Calculated properties

When Hg4SeTe4Zn (R3m) is calculated with DFT-r2SCAN (remark: without LO-TO splitting), the highest phonon wavenumber at q = 0 (without LO–TO splitting) is 178 cm⁻¹. When Cu2In (Cmcm) is calculated with DFT-r2SCAN (remark: without LO-TO splitting), the highest phonon wavenumber at q = 0 (without LO–TO splitting) is 215 cm⁻¹. When SrGeNb2O8 (C2/m) (-1% biaxial strain in the (001) plane) is calculated with DFT-HSE06 (remark: without LO-TO splitting), the highest phonon wavenumber at q = 0 (without LO–TO splitting) is 946 cm⁻¹. We ran DFT-PBEsol on AgK2LiO4Th (Cm) (remark: without LO-TO splitting) and found that its highest phonon wavenumber at q = 0 (without LO–TO splitting) is 617 cm⁻¹. When AgBaBiSr (F-43m) is calculated with DFT-HSE06 (remark: without LO-TO splitting), the highest phonon wavenumber at q = 0 (without LO–TO splitting) is 97 cm⁻¹. We ran DFT-r2SCAN on MgOSc3 (Pm-3m) ([110], [001] shear strain component = +1.5%) (remark: without LO-TO splitting) and found that its highest phonon wavenumber at q = 0 (without LO–TO splitting) is 412 cm⁻¹. We ran DFT-PBEsol on AlGaInSb3 (Cmc21) (remark: without LO-TO splitting) and found that its highest phonon wavenumber at q = 0 (without LO–TO splitting) is 309 cm⁻¹. We ran DFT-PBEsol on L12 Ir3Ti (+1% (111) biaxial strain) (remark: without LO-TO splitting) and found that its highest phonon wavenumber at q = 0 (without LO–TO splitting) is 218 cm⁻¹. When Ta2Mo3 (R-3m) (on the lattice of V2Mo3) is calculated with DFT-r2SCAN (remark: without LO-TO splitting), the highest phonon wavenumber at q = 0 (without LO–TO splitting) is 297 cm⁻¹. When ScB4N5 (I-4m2) is calculated with SG4 (remark: without LO-TO splitting), the highest phonon wavenumber at q = 0 (without LO–TO splitting) is 1118 cm⁻¹. We ran DFT (LDA) on LiSe2Zr (P-3m1) (ε_[0001] = +1.5%, uniaxial) (remark: without LO-TO splitting) and found that its highest phonon wavenumber at q = 0 (without LO–TO splitting) is 327 cm⁻¹. When LaRh2GaGe (I4mm) is calculated with DFT-HSE06 (remark: without LO-TO splitting), the highest phonon wavenumber at q = 0 (without LO–TO splitting) is 264 cm⁻¹.